Simulation summary

crystal & space group & case & theory & remark & theoretical smallest valence-to-conduction band gap at the same k-point [eV] \\
\hline
C4H6AuF6N2P & Pa-3 & -1% uniaxial strain along [110] & HSE06+D3(BJ) & - & 5.884 \\
Ge4SSe2Te & P2/m & at 1.5 GPa & GAM & doubtful: the gap is so narrow that the bands may be crossed or inverted & 0.097 \\
TiMoS2Te2 & P3m1 & on the lattice of ZrMoS2Te2 & HSE06+D3(BJ) & doubtful & 1.358 \\
Cd5HgSe3Te3 & P3m1 & - & HSE06 hybrid DFT & - & 0.675 \\